Computed values

harmonic transition-state theory on r2SCAN+rVV10//rev-vdW-DF2 run on reaction SiO* → O* + Si* on Si-terminated MnP-type RhSi(011) (axes b < a < c) (remark: the same calculation in rev-vdW-DF2 missed its lab check on barriers) finished: log10 kf(200 °C) in s⁻¹ = -1.6, log10 kf(300 °C) in s⁻¹ = 1.0, log10 kf(400 °C) in s⁻¹ = 2.9, log10(k_rev/s⁻¹) at 300 °C, per site at unit coverages = 12.3, reactive sticking coefficient at 300 °C (log10) = 0.0